DFT results

Within r²SCAN, a (101)-oriented surface of ScCuOS (space group P4/nmm, #129) (film thickness 13.2 Å) (remark: doubtful: the cells may differ in a second way, such as a distortion that only some of them made, so their differences needn't come from the stated change) is found to have an ionization energy of 4.51 eV.
A sheet of In7GaSe8 (space group Cm) (2 layers) was studied in N12 (remark: doubtful), where its ionization energy equals 5.31 eV.